Calculated properties

* InGaZnO4 (amorphous, quench rate = 270 K/ps), In atom (neighbours O at 2.08, 2.08, 2.29 and 2.38 Å; nearest metal Ga at 3.19 Å; 2.04 Å from the defect) with the most spin in its sphere at an O vacancy (charge +1; the missing O was bonded to 2 In and 1 Ga; nearest metals In at 2.0 Å, In at 2.1 Å, Ga at 2.3 Å, Ga at 3.5 Å and In at 3.8 Å): LAK on r2SCAN geometries (remark: not checked against measurements; a learned potential made the glass; the isotropic part lacks core polarization; this form is never the stable one in HSE06) isotropic ¹¹⁵In HFCC 4492 MHz, A_min(¹¹⁵In) (hyperfine principal value of smallest magnitude) 4401 MHz, second-strongest principal hyperfine coupling to the indium-115 nucleus 4405 MHz, principal value of A(¹¹⁵In) with the largest magnitude 4670 MHz